Computed values

crystal	symmetry	case	method	remark	result
monoclinic SrAgBiSe$_{3}$	P2$_{1}$/m	-	r2SCAN+D3(BJ)	-	average electron effective mass 0.28 m_0
cubic YHfCo$_{4}$	F-43m	La replacing Y, 1-in-4 replacement	MS0	-	density of states within about 0.4 eV of the Fermi energy 0.590 states/eV per atom; spin polarization P close to the Fermi level 1.79 %; total spin moment per cell 13.11 Bohr magnetons; highest spin moment of any atom 1.053 Bohr magnetons
HfPtGe	P-62m	-	GGA-PBEsol	doubtful: the cell is unstable against strain in DFT	C$_{11}$ 101.3 GPa; C$_{12}$ 314.1 GPa; C$_{13}$ 150.1 GPa; C$_{33}$ 262.3 GPa; C$_{44}$ 95.14 GPa
CsCl-type RhIn	-	Ni replacing Rh, doped with 25% nickel	LDA	-	density of states within about 0.4 eV of the Fermi energy 0.571 states/eV per atom
(010)-oriented orthorhombic Sc$_{2}$CoAs surface	Amm2	film thickness 10.7 Å	r2SCAN+rVV10	-	work function Φ 3.99 eV
hexagonal KZnSb	P-6m2	neutral Zn vacancy defect, 24-atom simulation cell, with respect to the elemental phases	WC	doubtful: it includes the strain energy of another functional's geometry	formation energy 1.26 eV
BaPd2SnSb	P4/nmm	neutral Sb vacancy, 30-atom cell	r²SCAN	-	density of states within about 0.4 eV of the Fermi energy 0.457 states/eV per atom
YbSn$_{3}$	-	(111)-cut slab, thickness ~11 Å, Pb replacing the outermost Sn atoms	r²SCAN	-	work function Φ 3.63 eV